The (133) face of orthorhombic Nb8Mo (Fmmm) was studied in r²SCAN+rVV10, where its surface energy equals 2.58 J/m².
Within Boltzmann equation in the hybrid HSE06, SrLa2O4 (Fd-3m) is found to have a lattice thermal conductivity anisotropy ratio κ_max/κ_min at 300 K (BTE, HSE06) of 1.00, a lattice thermal conductivity along the least conductive direction at 300 K (BTE, HSE06) of 7.82 W/m·K, an average frequency-normalised phonon broadening at 300 K at the HSE06 level of 2.9 % and an average lattice thermal conductivity at 300 K from the Boltzmann transport equation (HSE06) of 7.82 W/m·K.
Within phonons alone in r²SCAN, at 300 K, tetragonal Zr2Be2Zn (P4/mbm) (spin-orbit: if heavy) is found to have a ρph(300 K) from r2SCAN with any SOC correction of 86.02 μΩ·cm and a r2SCAN electron mean free path at 300 K, including any spin-orbit correction of 6.6 nm.
The (110) face of tetragonal V5Ge3 (I4/mcm) was studied in r²SCAN, where its work function equals 4.75 eV.
Within Meep, on r²SCAN, tetragonal W3P (I-42m) (gap: HSE06) is found to have a reticle-induced offset in best focus between two pitches of 5.7 nm and a dense-line contrast of the mask of 95.4 %.
Within r²SCAN+rVV10, the (331) face of half-Heusler zirconium nickel tin (F-43m) (nonmagnetic calculation) (remark: may be polar) is found to have a surface energy of 2.32 J/m².
scheelite-type lithium gadolinium molybdate (I-4) was studied in derived from Berry phases for the Born charges (r²SCAN+U), where its maximum principal value of the molybdenum Born effective charge tensor equals 5.80 e.
The (001) face of Ruddlesden-Popper barium orthostannate (I4/mmm) was studied in r²SCAN+rVV10, where its surface energy equals 0.70 J/m².
Within Boltzmann equation in r²SCAN+U+rVV10, cubic SrCu3Sn4O12 (Im-3) is found to have a vdW-corrected r2SCAN+U average fractional phonon linewidth at 300 K of 1.02 %.
Within r²SCAN, orthorhombic Y4PtAl3 (Pmm2) is found to have an atomic volume of 24.1 Å^3/atom.
Within r²SCAN, rhombohedral ScTi4S8 (R-3m) is found to have an atomic volume of 18.9 Å^3/atom.
orthorhombic Cu2Se3 (Fdd2) was studied in HSE06, where its calculated VBM–CBM gap equals 0.00 eV.
Rh2O3 (Pbcn) was studied in r²SCAN, where its atomic volume equals 10.2 Å^3/atom.
Within r²SCAN, triclinic Bi3W2SbO12 (P1) is found to have a bulk elastic modulus of 55 GPa.
cubic Ga4BiAs3 (P-43m) was studied in r²SCAN+rVV10, where its E_f equals -0.27 eV per atom.
The (10-1) surface of In3SbS6 (P21/m) was studied in r²SCAN+rVV10, where its surface energy equals 0.25 J/m².
Within r²SCAN, calcite-type titanium borate is found to have a shear modulus G of 78 GPa and an elastic modulus of 205 GPa.
baddeleyite-type hafnium oxide was studied in PBE0, where its low-frequency dielectric constant equals 16.8. When HfO2 (P21/c) is measured, the static permittivity is 18 (monoclinic, 298 K, approximate).
Within r²SCAN, monoclinic ZnSiAsP (Cc) is found to have an atomic volume of 20.1 Å^3/atom.
Within DD-RSH-CAM with spin-orbit coupling, tetragonal Al2MoO6 (P42/mnm) is found to have a calculated VBM–CBM gap of 3.05 eV.
Within r²SCAN, orthorhombic Sc7Ni2Te2 (Imm2) (remark: the magnetic order is undecided) is found to have a net spin moment of 0.07 μ_B/atom.
Y5SiSe4 (I4/m) was studied in r²SCAN, where its density equals 5.40 g/cm3, its formation energy with respect to competing phases equals 0 meV/atom, its E_coh equals 5.42 eV per atom and its electronic DOS g(EF) equals 0.39 per eV per atom.
Within HSE06, cubic CaGd2O4 (Fd-3m) is found to have a calculated direct band gap of 5.49 eV.
Within r²SCAN+rVV10, orthorhombic KHgCl3 (Pnma) is found to have a net spin moment of 0.00 μ_B/atom.